Simulation summary

With rev-vdW-DF2, we obtain for the band of the Si-H stretch of SiH bonded to three Si (one mode per cell) at the reacting site after the step N-H* + SiMe3(NMe2) → N-SiMe3* + HNMe2 on Si(100)-(2×1), with one NH2 and one H on each dimer, and every NH2 on the same side of the row (1.2 nm² cell) (remark: the product may have lower forms) a harmonic wavenumber of 2076 cm-1.
Calculations on the band of the torsion of OH bonded to Mo (one mode per cell) at the reacting site after the step O-MoCl4* + H2O → O-MoCl3(OH)* + HCl (earlier: MoCl5 binds at O-H and loses Cl as HCl) on α-cristobalite SiO2(101) surface with 4.9 single silanol groups per nm² (1.6 nm² cell) with DFT-PBEsol (remark: such values missed their lab check in r2SCAN+rVV10; the product may have lower forms; less sure, as it couples to atoms that were held) yield a harmonic wavenumber of 849 cm-1.